Crystal, Symmetry, System, Theory, Remark, Result
DyAu2In, "Fm-3m, #225", "lutetium substitutional on dysprosium (LuDy), site fraction 1/8", PBEsol, "doubtful: the run may have ended in a false, metastable or unconverged electronic or spin state", average DOS within approximately ±0.4 eV of the Fermi level 1.490 states/eV per atom; spin polarisation near the Fermi level -73.57 %; total spin magnetic moment of the cell 33.38 Bohr magnetons
Hf3Zr2Ge3, "P6_3/mcm, #193", -, OFR2, -, average DOS within approximately ±0.4 eV of the Fermi level 0.507 states/eV per atom
Pd4AuIn3, P4/mmm, -, mBEEF, -, average DOS within approximately ±0.4 eV of the Fermi level 0.356 states/eV per atom
Y2IrNi3Ga4, "C222, #21", "cobalt substitutional on nickel (CoNi) (4-fold site), site fraction 1/9", PBEsol, -, average DOS within approximately ±0.4 eV of the Fermi level 0.619 states/eV per atom
Ca3Pd2Ag7, "R-3m, #166", "cobalt substitutional on palladium (CoPd), Co doping level: 16.7%", N12, -, average DOS within approximately ±0.4 eV of the Fermi level 0.506 states/eV per atom; spin polarisation near the Fermi level -18.56 %; total spin magnetic moment of the cell 1.417 Bohr magnetons; highest spin magnetic moment among all atomic sites 1.555 Bohr magnetons
Hf3Ge2, "P4/mbm, #127", "cadmium substitutional on germanium (CdGe), site fraction 1/12", HSE06, -, average DOS within approximately ±0.4 eV of the Fermi level 0.516 states/eV per atom
Sc4Pt2CuCd, "C2/m, #12", -, r²SCAN+SOC, -, average DOS within approximately ±0.4 eV of the Fermi level 0.576 states/eV per atom
Au4In3Sb, "I4/mmm, #139", "silver substitutional on indium (AgIn) (site 1 of 2), site fraction 1/12", r2SCAN, doubtful, average DOS within approximately ±0.4 eV of the Fermi level 0.315 states/eV per atom
PdAu4SnAs2, Immm, -, r2SCAN, -, average DOS within approximately ±0.4 eV of the Fermi level 0.417 states/eV per atom
La3Pt2NiIn3, "P31m, #157", "neutral nickel antisite on the platinum site (NiPt), 27 atoms per supercell", r2SCAN, -, average DOS within approximately ±0.4 eV of the Fermi level 0.657 states/eV per atom
Sc2ZrCo3, "P4/mmm, #123", -, r2SCAN, -, average DOS within approximately ±0.4 eV of the Fermi level 0.421 states/eV per atom; spin polarisation near the Fermi level 32.60 %; highest spin magnetic moment among all atomic sites 1.262 Bohr magnetons
GeCr2VSe6, "R3, #146", "lead substitutional on chromium (Pb_Cr) (site 2 of 2), site fraction 1/8", r2SCAN, -, average DOS within approximately ±0.4 eV of the Fermi level 0.396 states/eV per atom; spin polarisation near the Fermi level 35.54 %; total spin magnetic moment of the cell 27.6 Bohr magnetons; highest spin magnetic moment among all atomic sites 3.133 Bohr magnetons
TaWN, "P31m, #157", "sulfur substitutional on nitrogen (SN) (site 2 of 2), site fraction 1/9", LDA, -, average DOS within approximately ±0.4 eV of the Fermi level 0.504 states/eV per atom
Y8Ge5S, "I-4, #82", -, HSE06, -, average DOS within approximately ±0.4 eV of the Fermi level 0.613 states/eV per atom
La8Rh5Co, I-4, "Pd substituting for Rh (site 1 of 2), 1 in 10", HSE06, -, average DOS within approximately ±0.4 eV of the Fermi level 0.456 states/eV per atom
Nb2W2STe7, P3m1, "neutral Nb-on-W antisite (next to 3 S and 3 Te), 36-atom cell", HISS, -, average DOS within approximately ±0.4 eV of the Fermi level 0.399 states/eV per atom
ScCuZnAl, "F-43m, #216", "yttrium substitutional on scandium (YSc), site fraction 1/8", r2SCAN, -, average DOS within approximately ±0.4 eV of the Fermi level 0.275 states/eV per atom
VNi2Te3, "P2_1/m, #11", "neutral tellurium antisite on the nickel site (Te_Ni) (8-fold site), 24 atoms per supercell", HSE06+D3(BJ), -, average DOS within approximately ±0.4 eV of the Fermi level 0.356 states/eV per atom
V4MoRh5, "P4/mmm, #123", "titanium substitutional on vanadium (Ti_V) (site 1 of 2), Ti doping level: 25%", HSE06, -, average DOS within approximately ±0.4 eV of the Fermi level 0.746 states/eV per atom
HfSnS3Te, "Cm, #8", -, optB86b-vdW, -, average DOS within approximately ±0.4 eV of the Fermi level 0.118 states/eV per atom
Sr2Zn3Ga4Ge, P-4m2, -, HISS, -, average DOS within approximately ±0.4 eV of the Fermi level 0.273 states/eV per atom
Ti2Ni, "Fd-3m, #227", -, r²SCAN+rVV10, -, average DOS within approximately ±0.4 eV of the Fermi level 1.222 states/eV per atom
Cu3Sn, "P6_3/mmc, #194", "nickel substitutional on tin (NiSn), site fraction 1/6", rMS-RPBEl, -, average DOS within approximately ±0.4 eV of the Fermi level 0.343 states/eV per atom
LaYAgZn, "P4mm, #99", "neutral native silver interstitial (Ag_i), 32 atoms per supercell", SOGGA, -, average DOS within approximately ±0.4 eV of the Fermi level 0.881 states/eV per atom
LaAu7Zn5, C2, "In substituting for Au (next to 9 Au, 1 La and 4 Zn), 1 in 14", PBEsol, -, average DOS within approximately ±0.4 eV of the Fermi level 0.362 states/eV per atom
V7SiAl4C4, "Aem2, #39", distant dopant pair, SOGGA11, -, average DOS within approximately ±0.4 eV of the Fermi level 0.572 states/eV per atom
Cu2AlTeSe2, "Cm, #8", "chlorine substitutional on tellurium (ClTe), site fraction 1/6", PBEsol, -, average DOS within approximately ±0.4 eV of the Fermi level 0.457 states/eV per atom
HfTi5V2N4, "Pm, #6", "molybdenum substitutional on vanadium (Mo_V) (site 1 of 2), Mo doping level: 25%", rVV10, -, average DOS within approximately ±0.4 eV of the Fermi level 0.576 states/eV per atom
TiPt4Se10, P-3m1, "neutral Pt interstitial, 45-atom cell", HSE06+D3(BJ), -, average DOS within approximately ±0.4 eV of the Fermi level 0.117 states/eV per atom
distrontium cuprate, "Immm, #71", "hydrogen substitutional on oxygen (HO) (next to 1 Cu), site fraction 1/15", WC, -, average DOS within approximately ±0.4 eV of the Fermi level 0.174 states/eV per atom
Sc3AuO, "I4/mcm, #140", -, PBEsol, -, average DOS within approximately ±0.4 eV of the Fermi level 0.487 states/eV per atom
Hf2Zr3CrN6, P-3m1, "Ti substituting for Zr (site 2 of 2), 1 in 9", PBEsol, -, average DOS within approximately ±0.4 eV of the Fermi level 0.305 states/eV per atom; spin polarisation near the Fermi level -15.20 %; total spin magnetic moment of the cell 5.311 Bohr magnetons; highest spin magnetic moment among all atomic sites 1.776 Bohr magnetons